Simulation summary

| crystal | symmetry | system | functional | result |
|---|---|---|---|---|
| scandium vanadium aluminum oxide (Sc2VAlO6) | R3 | germanium replacing aluminum, 1 in 4 | HSE06 | computed gap between the highest occupied and lowest unoccupied levels 1.706 eV; total spin magnetic moment of the cell 9 Bohr magnetons; largest local spin magnetic moment μ_spin 2.254 Bohr magnetons |
| PbSn2S2Se | P2_1 | neutral lead-on-selenium antisite defect, 24-atom cell | HSE06 | computed gap between the highest occupied and lowest unoccupied levels 0.000 eV |
| B5N3P2 | Imm2 | - | PBEsol | computed gap between the highest occupied and lowest unoccupied levels 0.000 eV |
| magnesium vanadium oxide (MgVO3) | Cmcm | - | LDA | computed gap between the highest occupied and lowest unoccupied levels 0.673 eV |